| formula | space group | functional | result |
|---|---|---|---|
| PrMoO4Br | P-1, no. 2 | r²SCAN shifted to the HSE06 gap | refractive index n at 3° from [010] (λ = 589 nm) 1.93; refractive index at 589 nm for light polarized almost perpendicular to the bc plane 2.06; RI at 589 nm (18° from the c axis) 2.11 |
| indium gallium protactinium bromide (InGa2PaBr8) | P2/m, no. 10 | r²SCAN+rVV10 shifted to the HSE06 gap | refractive index at 589 nm for light polarized almost perpendicular to the bc plane 2.35; RI at 589 nm (9° from the c axis) 2.91; n (E ∥ b, λ = 589 nm) 3.01 |
| C14H14N4 | P-1, no. 2 | r²SCAN+rVV10 shifted to the HSE06 gap | refractive index n at 10° from [010] (λ = 589 nm) 1.54; refractive index at 589 nm in a direction 38° from the a axis 1.89; RI at 589 nm (53° from the c axis) 2.12 |
| Cu2O(SeO4) | C2/m | r²SCAN shifted to the HSE06 gap | RI at 589 nm (9° from the c axis) 1.99; n (E ∥ b, λ = 589 nm) 2.06; refractive index at 589 nm for light polarized almost perpendicular to the bc plane 2.13 |
| cobalt plutonium bromide (CoPuBr6) | C2/m, no. 12 | r²SCAN+U+rVV10 shifted to the HSE06 gap | n (E ∥ b, λ = 589 nm) 2.10; RI at 589 nm (along a) 2.11; RI at 589 nm (along c) 2.56 |
| CaMgP2O7 | P-1 | r²SCAN shifted to the HSE06 gap | RI at 589 nm (24° from the c axis) 1.63; refractive index at 589 nm in a direction 23° from the a axis 1.64; refractive index n at 11° from [010] (λ = 589 nm) 1.65 |
| Pt(NO3)2 | P21/c | r²SCAN+rVV10 shifted to the HSE06 gap | n (E ∥ b, λ = 589 nm) 1.96; refractive index at 589 nm in a direction 4° from the a axis 2.05; refractive index n for 589 nm light polarised almost normal to the a–b plane 2.13 |
| Ca3CdBr8 | R-3m | r²SCAN+rVV10 shifted to the HSE06 gap | ordinary index no at 589 nm (E ⊥ c) 1.88; RI at 589 nm (along c) 1.85 |
| Li2Ti2CoIrSi2 | P-4m2 | r²SCAN shifted to the HSE06 gap | ordinary index no at 589 nm (E ⊥ c) 5.50; RI at 589 nm (along c) 5.55 |
| C24H26N2O14Zn2 | P-1, no. 2 | r²SCAN+rVV10 shifted to the HSE06 gap | refractive index at 589 nm in a direction 39° from the a axis 1.57; RI at 589 nm (35° from the c axis) 1.87; refractive index n at 11° from [010] (λ = 589 nm) 1.90 |
| In2SiF8 | C2/m, no. 12 | r²SCAN+rVV10 shifted to the HSE06 gap | n(589 nm, E ⊥ ab) 1.57; n (E ∥ b, λ = 589 nm) 1.59; RI at 589 nm (along a) 1.83 |
| Pu2O(PO4)2 | Cmce, no. 64 | r²SCAN shifted to the HSE06 gap | RI at 589 nm (along a) 1.73; n (E ∥ b, λ = 589 nm) 2.08; RI at 589 nm (along c) 1.86 |
| In2HfF11 | Ibam | r²SCAN shifted to the HSE06 gap | RI at 589 nm (along a) 1.57; n (E ∥ b, λ = 589 nm) 1.87; RI at 589 nm (along c) 1.49 |
| Mg2FeO3 | P-1 | r²SCAN+U shifted to the HSE06 gap | refractive index n for 589 nm light polarised almost normal to the a–b plane 1.87; refractive index at 589 nm in a direction 42° from the a axis 1.89; refractive index n at 43° from [010] (λ = 589 nm) 1.92 |
| CsTaPS6 | P2_1/c, no. 14 | r²SCAN+rVV10 shifted to the HSE06 gap | n (E ∥ b, λ = 589 nm) 2.44; refractive index n for 589 nm light polarised almost normal to the a–b plane 2.56; refractive index at 589 nm in a direction 10° from the a axis 2.72 |
| Cu2TeCl6 | R-3, no. 148 | r²SCAN+rVV10 shifted to the HSE06 gap | ordinary index no at 589 nm (E ⊥ c) 2.77; RI at 589 nm (along c) 2.37 |
| strontium iron rhodium oxide (Sr3Fe2RhO9) | P-3m1, no. 164 | r²SCAN+U shifted to the HSE06 gap | ordinary index no at 589 nm (E ⊥ c) 2.14; RI at 589 nm (along c) 3.14 |
| C14H12CoN4O2 | C2/c | r²SCAN+rVV10 shifted to the HSE06 gap | n (E ∥ b, λ = 589 nm) 1.63; refractive index at 589 nm in a direction 44° from the a axis 1.69; RI at 589 nm (38° from the c axis) 1.83 |
| defect chalcopyrite HgIn2Te4 | I-4 | r²SCAN shifted to the HSE06 gap + SOC | ordinary index no at 589 nm (E ⊥ c) 3.94; RI at 589 nm (along c) 4.03 |
| Cs3Ba4(CO3)3F5 | P63mc | r²SCAN shifted to the HSE06 gap | ordinary index no at 589 nm (E ⊥ c) 1.61; RI at 589 nm (along c) 1.63 |
| strontium bismuth gallium oxide (SrBiGaO5) | C2/c, no. 15 | r²SCAN shifted to the HSE06 gap | RI at 589 nm (17° from the c axis) 2.07; n (E ∥ b, λ = 589 nm) 2.10; refractive index at 589 nm in a direction 42° from the a axis 2.12 |
| hafnium platinum aluminum antimonide (Hf2Pt2AlSb) | I-42d, no. 122 | r²SCAN shifted to the HSE06 gap | ordinary index no at 589 nm (E ⊥ c) 4.93; RI at 589 nm (along c) 4.95 |
| sodium lanthanum neodymium selenide (Na3LaNd2Se6) | C2/m, no. 12 | r²SCAN+rVV10 shifted to the HSE06 gap | n(589 nm, E ⊥ ab) 2.44; n (E ∥ b, λ = 589 nm) 2.61; RI at 589 nm (along a) 2.61 |
| barium manganese selenide (BaMnSe2) | P2_1/c, no. 14 | r²SCAN+rVV10 shifted to the HSE06 gap | refractive index at 589 nm in a direction 38° from the a axis 2.43; RI at 589 nm (30° from the c axis) 2.45; n (E ∥ b, λ = 589 nm) 2.51 |